Simulation summary

* Lu3Os (Pnma), r2SCAN structure, axes c < a < b: r2SCAN + spin-orbit coupling + Boltzmann transport with a constant mean free path (remark: not checked against measurements) three-axis average of the transverse orbital MR at a field-mean free path product of 100 T nm 3.9 %, three-axis average of the transverse orbital MR at a field-mean free path product of 1000 T nm 110 %, longitudinal orbital MR (three-axis average, field × mean free path = 100 T nm) 1.6 %, longitudinal orbital MR (three-axis average, field × mean free path = 1000 T nm) 35 %
* TiReSi (P-62m), r2SCAN-optimized geometry: HSE06 + Boltzmann transport with a constant mean free path (remark: not checked against measurements) three-axis average of the transverse orbital MR at a field-mean free path product of 100 T nm 0.71 %, three-axis average of the transverse orbital MR at a field-mean free path product of 1000 T nm 31 %, longitudinal orbital MR (three-axis average, field × mean free path = 100 T nm) 0.42 %, longitudinal orbital MR (three-axis average, field × mean free path = 1000 T nm) 13 %
* NaCl-type mercuric telluride, r2SCAN-optimized geometry: HSE06 + Boltzmann transport with a constant mean free path (remark: not checked against measurements; without dispersion, so weakly bound layers or chains may lie too far apart; the lattice has imaginary phonons at 295 K in one or more functionals) three-axis average of the transverse orbital MR at a field-mean free path product of 100 T nm 1.2 %, three-axis average of the transverse orbital MR at a field-mean free path product of 1000 T nm 50 %, longitudinal orbital MR (three-axis average, field × mean free path = 100 T nm) 0.41 %, longitudinal orbital MR (three-axis average, field × mean free path = 1000 T nm) 6.6 %
* cubic Laves phase CuBe2, r2SCAN-optimized geometry: HSE06 + Boltzmann transport with a constant mean free path (remark: not checked against measurements) three-axis average of the transverse orbital MR at a field-mean free path product of 100 T nm 1.4 %, three-axis average of the transverse orbital MR at a field-mean free path product of 1000 T nm 39 %, longitudinal orbital MR (three-axis average, field × mean free path = 100 T nm) 0.65 %, longitudinal orbital MR (three-axis average, field × mean free path = 1000 T nm) 11 %
* Sc2MgGa2 (P4/mbm), r2SCAN-optimized geometry: PBEsol + Boltzmann transport with a constant mean free path (remark: not checked against measurements) three-axis average of the transverse orbital MR at a field-mean free path product of 100 T nm 2.3 %, three-axis average of the transverse orbital MR at a field-mean free path product of 1000 T nm 46 %, longitudinal orbital MR (three-axis average, field × mean free path = 100 T nm) 1.4 %, longitudinal orbital MR (three-axis average, field × mean free path = 1000 T nm) 24 %
* Td-NbIrTe4 (Pmn21), r2SCAN structure, axes a < b < c: HSE06 + Boltzmann transport with a constant mean free path (remark: not checked against measurements; without dispersion, so weakly bound layers or chains may lie too far apart; its Fermi surface is small, so slight doping could change this greatly; this method found a gap on its coarse mesh, which may be false) three-axis average of the transverse orbital MR at a field-mean free path product of 100 T nm 7.7 %, three-axis average of the transverse orbital MR at a field-mean free path product of 1000 T nm 180 %, longitudinal orbital MR (three-axis average, field × mean free path = 100 T nm) 3.2 %, longitudinal orbital MR (three-axis average, field × mean free path = 1000 T nm) 16 %
* Sr2Au6Ga3 (R-3c), r2SCAN-optimized geometry: r2SCAN + spin-orbit coupling + Boltzmann transport with a constant mean free path (remark: not checked against measurements) three-axis average of the transverse orbital MR at a field-mean free path product of 100 T nm 4.0 %, three-axis average of the transverse orbital MR at a field-mean free path product of 1000 T nm 98 %, longitudinal orbital MR (three-axis average, field × mean free path = 100 T nm) 2.1 %, longitudinal orbital MR (three-axis average, field × mean free path = 1000 T nm) 34 %
* LuZn3 (Pnma), geometry optimized at the r²SCAN level, axis convention b < a < c: HSE06 + Boltzmann transport with a constant mean free path (remark: not checked against measurements) three-axis average of the transverse orbital MR at a field-mean free path product of 100 T nm 2.7 %, three-axis average of the transverse orbital MR at a field-mean free path product of 1000 T nm 53 %, longitudinal orbital MR (three-axis average, field × mean free path = 100 T nm) 0.82 %, longitudinal orbital MR (three-axis average, field × mean free path = 1000 T nm) 15 %
* beta′-MgAg, r2SCAN-optimized geometry: HSE06 + Boltzmann transport with a constant mean free path (remark: not checked against measurements) three-axis average of the transverse orbital MR at a field-mean free path product of 100 T nm 0.46 %, three-axis average of the transverse orbital MR at a field-mean free path product of 1000 T nm 16 %, longitudinal orbital MR (three-axis average, field × mean free path = 100 T nm) 0.18 %, longitudinal orbital MR (three-axis average, field × mean free path = 1000 T nm) 6.6 %
* MgGa2 (Pbam), at the r2SCAN equilibrium geometry, lattice constants ordered c < a < b: HSE06 + Boltzmann transport with a constant mean free path (remark: not checked against measurements) three-axis average of the transverse orbital MR at a field-mean free path product of 100 T nm 3.6 %, three-axis average of the transverse orbital MR at a field-mean free path product of 1000 T nm 70 %, longitudinal orbital MR (three-axis average, field × mean free path = 100 T nm) 1.5 %, longitudinal orbital MR (three-axis average, field × mean free path = 1000 T nm) 20 %
* CaPdSi (P21/c), geometry optimized at the r²SCAN level, axis convention b < a < c: LAK + Boltzmann transport with a constant mean free path (remark: not checked against measurements) three-axis average of the transverse orbital MR at a field-mean free path product of 100 T nm 1.6 %, three-axis average of the transverse orbital MR at a field-mean free path product of 1000 T nm 46 %, longitudinal orbital MR (three-axis average, field × mean free path = 100 T nm) 0.77 %, longitudinal orbital MR (three-axis average, field × mean free path = 1000 T nm) 18 %
* LaNi4Si (Cmmm), at the r2SCAN equilibrium geometry, lattice constants ordered c < a < b: r2SCAN + spin-orbit coupling + Boltzmann transport with a constant mean free path (remark: not checked against measurements) three-axis average of the transverse orbital MR at a field-mean free path product of 100 T nm 1.4 %, three-axis average of the transverse orbital MR at a field-mean free path product of 1000 T nm 41 %, longitudinal orbital MR (three-axis average, field × mean free path = 100 T nm) 0.89 %, longitudinal orbital MR (three-axis average, field × mean free path = 1000 T nm) 24 %
* half-Heusler MgNiSb (F-43m), r2SCAN-optimized geometry: HSE06 + Boltzmann transport with a constant mean free path (remark: not checked against measurements) three-axis average of the transverse orbital MR at a field-mean free path product of 100 T nm 0.61 %, three-axis average of the transverse orbital MR at a field-mean free path product of 1000 T nm 18 %, longitudinal orbital MR (three-axis average, field × mean free path = 100 T nm) 0.65 %, longitudinal orbital MR (three-axis average, field × mean free path = 1000 T nm) 17 %
* YAuGe (P63mc), r2SCAN-optimized geometry: r2SCAN + spin-orbit coupling + Boltzmann transport with a constant mean free path (remark: not checked against measurements) three-axis average of the transverse orbital MR at a field-mean free path product of 100 T nm 3.0 %, three-axis average of the transverse orbital MR at a field-mean free path product of 1000 T nm 120 %, longitudinal orbital MR (three-axis average, field × mean free path = 100 T nm) 0.47 %, longitudinal orbital MR (three-axis average, field × mean free path = 1000 T nm) 8.1 %
* LaNiPO (P4/nmm), r2SCAN-optimized geometry: r2SCAN + spin-orbit coupling + Boltzmann transport with a constant mean free path (remark: not checked against measurements) three-axis average of the transverse orbital MR at a field-mean free path product of 100 T nm 0.46 %, three-axis average of the transverse orbital MR at a field-mean free path product of 1000 T nm 27 %, longitudinal orbital MR (three-axis average, field × mean free path = 100 T nm) 0.14 %, longitudinal orbital MR (three-axis average, field × mean free path = 1000 T nm) 4.4 %
* TlCu4Se3 (P4/mmm), r2SCAN-optimized geometry: PBEsol + Boltzmann transport with a constant mean free path (remark: not checked against measurements) three-axis average of the transverse orbital MR at a field-mean free path product of 100 T nm 1.6 %, three-axis average of the transverse orbital MR at a field-mean free path product of 1000 T nm 61 %, longitudinal orbital MR (three-axis average, field × mean free path = 100 T nm) 0.78 %, longitudinal orbital MR (three-axis average, field × mean free path = 1000 T nm) 24 %
* C15 CaPt2, r2SCAN-optimized geometry: PBEsol + Boltzmann transport with a constant mean free path (remark: not checked against measurements) three-axis average of the transverse orbital MR at a field-mean free path product of 100 T nm 2.0 %, three-axis average of the transverse orbital MR at a field-mean free path product of 1000 T nm 51 %, longitudinal orbital MR (three-axis average, field × mean free path = 100 T nm) 1.3 %, longitudinal orbital MR (three-axis average, field × mean free path = 1000 T nm) 25 %
* dinickel boride (I4/mcm), r2SCAN-optimized geometry: HSE06 + Boltzmann transport with a constant mean free path (remark: not checked against measurements) three-axis average of the transverse orbital MR at a field-mean free path product of 100 T nm 0.59 %, three-axis average of the transverse orbital MR at a field-mean free path product of 1000 T nm 21 %, longitudinal orbital MR (three-axis average, field × mean free path = 100 T nm) 0.24 %, longitudinal orbital MR (three-axis average, field × mean free path = 1000 T nm) 9.2 %
* TiCu3 (Pmmn), r2SCAN structure, axes a < c < b: PBEsol + Boltzmann transport with a constant mean free path (remark: not checked against measurements) three-axis average of the transverse orbital MR at a field-mean free path product of 100 T nm 1.7 %, three-axis average of the transverse orbital MR at a field-mean free path product of 1000 T nm 32 %, longitudinal orbital MR (three-axis average, field × mean free path = 100 T nm) 1.1 %, longitudinal orbital MR (three-axis average, field × mean free path = 1000 T nm) 15 %
* Pt5SnP (P4/mmm), r2SCAN structure: r2SCAN + Boltzmann transport with a constant mean free path (remark: not checked against measurements; the lattice has imaginary phonons at 295 K in one or more functionals) three-axis average of the transverse orbital MR at a field-mean free path product of 100 T nm 0.70 %, three-axis average of the transverse orbital MR at a field-mean free path product of 1000 T nm 28 %, longitudinal orbital MR (three-axis average, field × mean free path = 100 T nm) 0.34 %, longitudinal orbital MR (three-axis average, field × mean free path = 1000 T nm) 13 %
* Rh2Ga9 (P21/c), geometry optimized at the r²SCAN level, axis convention b < a < c: HSE06 + Boltzmann transport with a constant mean free path (remark: not checked against measurements) three-axis average of the transverse orbital MR at a field-mean free path product of 100 T nm 3.3 %, three-axis average of the transverse orbital MR at a field-mean free path product of 1000 T nm 63 %, longitudinal orbital MR (three-axis average, field × mean free path = 100 T nm) 1.6 %, longitudinal orbital MR (three-axis average, field × mean free path = 1000 T nm) 25 %
* CaAuBi (P63mc), r2SCAN-optimized geometry: PBEsol + Boltzmann transport with a constant mean free path (remark: not checked against measurements; without dispersion, so weakly bound layers or chains may lie too far apart) three-axis average of the transverse orbital MR at a field-mean free path product of 100 T nm 6.5 %, three-axis average of the transverse orbital MR at a field-mean free path product of 1000 T nm 170 %, longitudinal orbital MR (three-axis average, field × mean free path = 100 T nm) 2.5 %, longitudinal orbital MR (three-axis average, field × mean free path = 1000 T nm) 26 %
* gamma-molybdenum monocarbide (P-6m2), r2SCAN-optimized geometry: LAK + Boltzmann transport with a constant mean free path (remark: not checked against measurements) three-axis average of the transverse orbital MR at a field-mean free path product of 100 T nm 0.39 %, three-axis average of the transverse orbital MR at a field-mean free path product of 1000 T nm 26 %, longitudinal orbital MR (three-axis average, field × mean free path = 100 T nm) 0.020 %, longitudinal orbital MR (three-axis average, field × mean free path = 1000 T nm) 0.62 %
* Ba3Cd2As4 (C2/m), r2SCAN-relaxed structure, b < c < a: LAK + Boltzmann transport with a constant mean free path (remark: not checked against measurements; without dispersion, so weakly bound layers or chains may lie too far apart; its Fermi surface is small, so slight doping could change this greatly; it has a gap, or nearly one, in some functional, so may be no metal) three-axis average of the transverse orbital MR at a field-mean free path product of 100 T nm 4.8 %, three-axis average of the transverse orbital MR at a field-mean free path product of 1000 T nm 180 %, longitudinal orbital MR (three-axis average, field × mean free path = 100 T nm) 1.5 %, longitudinal orbital MR (three-axis average, field × mean free path = 1000 T nm) 9.5 %
* CuNbTe2 (P21/m), geometry optimized at the r²SCAN level, axis convention b < a < c: PBEsol + Boltzmann transport with a constant mean free path (remark: not checked against measurements) three-axis average of the transverse orbital MR at a field-mean free path product of 100 T nm 2.1 %, three-axis average of the transverse orbital MR at a field-mean free path product of 1000 T nm 55 %, longitudinal orbital MR (three-axis average, field × mean free path = 100 T nm) 1.0 %, longitudinal orbital MR (three-axis average, field × mean free path = 1000 T nm) 24 %
* Lu3Ru (Pnma), r2SCAN structure, axes c < a < b: r2SCAN + spin-orbit coupling + Boltzmann transport with a constant mean free path (remark: not checked against measurements) three-axis average of the transverse orbital MR at a field-mean free path product of 100 T nm 5.0 %, three-axis average of the transverse orbital MR at a field-mean free path product of 1000 T nm 120 %, longitudinal orbital MR (three-axis average, field × mean free path = 100 T nm) 2.0 %, longitudinal orbital MR (three-axis average, field × mean free path = 1000 T nm) 37 %
* Hf3Cu4Si4 (Immm), crystal structure from r²SCAN, cell edges a, b, c in order of increasing length: r2SCAN + Boltzmann transport with a constant mean free path (remark: not checked against measurements) three-axis average of the transverse orbital MR at a field-mean free path product of 100 T nm 1.6 %, three-axis average of the transverse orbital MR at a field-mean free path product of 1000 T nm 46 %, longitudinal orbital MR (three-axis average, field × mean free path = 100 T nm) 0.91 %, longitudinal orbital MR (three-axis average, field × mean free path = 1000 T nm) 20 %
* Sc4Ir7Ge6 (Im-3m), r2SCAN-optimized geometry: PBEsol + Boltzmann transport with a constant mean free path (remark: not checked against measurements) three-axis average of the transverse orbital MR at a field-mean free path product of 100 T nm 0.61 %, three-axis average of the transverse orbital MR at a field-mean free path product of 1000 T nm 21 %, longitudinal orbital MR (three-axis average, field × mean free path = 100 T nm) 0.36 %, longitudinal orbital MR (three-axis average, field × mean free path = 1000 T nm) 9.3 %
* face-centered cubic thallium metal, r2SCAN-optimized geometry: HSE06 + Boltzmann transport with a constant mean free path (remark: not checked against measurements; the lattice has imaginary phonons at 295 K in one or more functionals) three-axis average of the transverse orbital MR at a field-mean free path product of 100 T nm 0.67 %, three-axis average of the transverse orbital MR at a field-mean free path product of 1000 T nm 18 %, longitudinal orbital MR (three-axis average, field × mean free path = 100 T nm) 0.35 %, longitudinal orbital MR (three-axis average, field × mean free path = 1000 T nm) 7.8 %
* orthorhombic copper germanium selenide, r2SCAN cell and atomic positions, with b > c > a: r2SCAN + Boltzmann transport with a constant mean free path (remark: not checked against measurements; it has a gap, or nearly one, in some functional, so may be no metal) three-axis average of the transverse orbital MR at a field-mean free path product of 100 T nm 2.4 %, three-axis average of the transverse orbital MR at a field-mean free path product of 1000 T nm 89 %, longitudinal orbital MR (three-axis average, field × mean free path = 100 T nm) 0.75 %, longitudinal orbital MR (three-axis average, field × mean free path = 1000 T nm) 10 %
* CsCl-type ruthenium aluminide, r2SCAN-optimized geometry: HSE06 + Boltzmann transport with a constant mean free path (remark: not checked against measurements) three-axis average of the transverse orbital MR at a field-mean free path product of 100 T nm 0.59 %, three-axis average of the transverse orbital MR at a field-mean free path product of 1000 T nm 13 %, longitudinal orbital MR (three-axis average, field × mean free path = 100 T nm) 0.17 %, longitudinal orbital MR (three-axis average, field × mean free path = 1000 T nm) 2.5 %
* LuAg2 (I4/mmm), r2SCAN structure: PBEsol + Boltzmann transport with a constant mean free path (remark: not checked against measurements) three-axis average of the transverse orbital MR at a field-mean free path product of 100 T nm 0.93 %, three-axis average of the transverse orbital MR at a field-mean free path product of 1000 T nm 22 %, longitudinal orbital MR (three-axis average, field × mean free path = 100 T nm) 0.30 %, longitudinal orbital MR (three-axis average, field × mean free path = 1000 T nm) 12 %